Simulation summary

layered hexagonal (held flat) Al0.75Sc0.25N with Mg on 8.33% of the cation sites and Zr on 8.33% of the cation sites, stress-free, one quasi-random Al28Sc12Zr4Mg4N48 cell by r2SCAN+rVV10 => mean Bader charge on Al atoms 2.51 e, mean Bader charge on Zr atoms 2.31 e, mean Bader charge on Sc atoms 1.89 e, mean Bader charge on Mg atoms 1.70 e, mean Bader charge on N atoms -2.27 e
gallium and gadolinium co-doped AlN, hexagonal BN-like polymorph with planarity enforced, 4.17% and 4.17% of cation sites respectively, zero pressure, one Al44Ga2Gd2N48 SQS by r2SCAN+rVV10 => mean Bader charge on Al atoms 2.52 e, mean Bader charge on Ga atoms 1.71 e, mean Bader charge on Gd atoms 1.85 e, mean Bader charge on N atoms -2.46 e
layered hexagonal (held flat) AlN with Mg on 25% of the cation sites and Ge on 25% of the cation sites, stress-free, one quasi-random Al24Mg12Ge12N48 cell by r2SCAN+rVV10 => mean Bader charge on Al atoms 2.52 e, mean Bader charge on Mg atoms 1.71 e, mean Bader charge on Ge atoms 2.11 e, mean Bader charge on N atoms -2.21 e
antipolar orthorhombic (Pbca) ZrO2 with Al on 12.5% of the cation sites and W on 6.25% of the cation sites, stress-free, one quasi-random Zr26Al4W2O64 cell by r2SCAN+rVV10 => mean Bader charge on Al atoms 2.60 e, mean Bader charge on Zr atoms 2.68 e, mean Bader charge on W atoms 3.13 e, mean Bader charge on O atoms -1.35 e
flat-constrained layered hexagonal Al0.75Sc0.25N with 2.08% P substitution on the anion sublattice, zero pressure, one Al36Sc12PN47 SQS by r2SCAN+rVV10 => mean Bader charge on Al atoms 2.51 e, mean Bader charge on Sc atoms 1.87 e, mean Bader charge on N atoms -2.36 e, mean Bader charge on P atoms -2.16 e
boron and gadolinium co-doped AlN, hexagonal BN-like polymorph with planarity enforced, 4.17% and 4.17% of cation sites respectively, zero pressure, one Al44B2Gd2N48 SQS by r2SCAN+rVV10 => mean Bader charge on Al atoms 2.52 e, mean Bader charge on B atoms 2.21 e, mean Bader charge on Gd atoms 1.84 e, mean Bader charge on N atoms -2.48 e
zinc blende Al0.75Sc0.25N with Mg on 8.33% of the cation sites and Ti on 8.33% of the cation sites, stress-free, one quasi-random Al28Sc12Ti4Mg4N48 cell by r2SCAN+rVV10 => mean Bader charge on Al atoms 2.48 e, mean Bader charge on Sc atoms 1.86 e, mean Bader charge on Mg atoms 1.69 e, mean Bader charge on Ti atoms 2.01 e, mean Bader charge on N atoms -2.22 e
rock salt AlN with Ca on 8.33% of the cation sites and Sn on 8.33% of the cation sites, stress-free, one quasi-random Al40Ca4Sn4N48 cell by r2SCAN+rVV10 => mean Bader charge on Al atoms 2.53 e, mean Bader charge on Sn atoms 2.23 e, mean Bader charge on Ca atoms 1.39 e, mean Bader charge on N atoms -2.41 e